Simulation summary

- Mg4ZnO5 [I4/mmm], at 9 GPa: DD-r2SCANH calculated band gap 6.61 eV
- AlIn3S4Se2 [Cm]: DFT-PBEsol static dielectric constant 8.2
- LaNi2Ga5 [Immm]: DFT-r2SCAN formation energy -0.57 eV per atom
- TiIn [Pmma]: DFT-PBEsol volume 18.6 Å³ per atom
- Na3CuAgAuC6 [Cm]: r2SCAN+SOC calculated band gap 1.12 eV
- Sn2Te2SeS [Pm]: DFT-PBEsol density of states within about 0.2 eV of the Fermi level 0.369 states/eV per atom, shear modulus (Hill average) 9.65 GPa, Young's modulus (Hill average) 24.89 GPa, resistivity times mean free path, ρλ (mean over directions) 31.41 10⁻¹⁶ Ω m², Poisson's ratio (Hill average) 0.290, longitudinal speed of sound in a polycrystal 2.316 km/s
- CaYIr4 [F-43m]: r2SCAN+SOC formation energy -0.72 eV per atom
- Ta2Si3C4Ge [I-4m2]: DFT-r2SCAN lowest optical phonon at the zone centre (negative if imaginary) 58.92 cm⁻¹